[r²SCAN molecular dynamics] Si2N2O, recoiling O atom, sinoite structure, axes c < b < a, bonded to 2 Si, 200-atom cell at 0 K, kicked about 3° off [0-10], 100° from pointing at a bonded neighbour, one trajectory after a recoil of 13.1 eV: closest approach between any oxygen atom and any silicon atom in the cell = 1.54 Å, minimum Si–Si distance reached in the cell = 2.46 Å